Al₂Ga₄P₅As (Pmm2, #25), under uniaxial strain of -1.5% in the [010] direction by PBE0@PBE -> calculated smallest direct gap 2.792 eV
LuYH₆O₆ (P6̄, #174) by MACE-MPA-0 (machine-learned potential) (remark: doubtful: the cell is unstable against strain in DFT) -> elastic constant C44 21.63 GPa, Poisson's ratio (Hill average) 0.354, longitudinal speed of sound in a polycrystal 4.562 km/s, transverse speed of sound in a polycrystal 2.167 km/s, elastic Debye temperature 355.0 K
NaScZn4N4 (P2/m) by hybrid DFT (HSE06) -> calculated band gap 2.09 eV
cubic strontium titanium oxide, +2% (111) biaxial strain by DFT (PBE) -> energy relative to the unstrained cell 9.975 meV/atom, mean in-plane stress, positive in tension 6.620 GPa
SrSnO₃ (strontium stannate) (Pm3̄m, #221), under 20 GPa pressure by DFT (PBEsol) -> lattice constant a 3.930 Å, density 6.958 g/cm³, mean distance to the nearest neighbour 2.128 Å, mean distance from the Sn site to its 6 nearest neighbours 1.965 Å; vs experiment: SrSnO3 (perovskite, Pnma) at ambient pressure: density = 6.434 g/cm³ (from unit-cell volume)
Pb₅C₄Ge (R3m, #160) by r2SCAN+rVV10 -> density of states within about 0.2 eV of the Fermi level 0.213 states/eV per atom
HfAl₂SrO₆ (R32, #155) by RPBE (remark: doubtful) -> hole mass (harmonic mean over directions) 2.027 m_e
GaB₄P₅ (Cm, #8) by DFT (PBEsol) (remark: doubtful) -> hole mass (harmonic mean over directions) 0.306 m_e
Cd₃MgSe₄ (Amm2, #38), under uniaxial strain of -3% in the [100] direction by DFT (r2SCAN) -> mean electron mass 0.13 m_e
PdFe₂Ru (P4/mmm, #123), under uniaxial strain of -0.8% in the [100] direction by DFT (PBEsol) (remark: doubtful) -> volume 12.9 Å³/atom
MoPAs (Cmc2₁, #36) by DFT (r2SCAN) -> longest distance from P to its first shell of neighbours 2.493 Å
TiSiO₄ (titanium orthosilicate) (Cmmm, #65), under uniaxial strain of +2.4% in the [100] direction by rigid-ion Morse (force field) -> volume 9.5 Å³/atom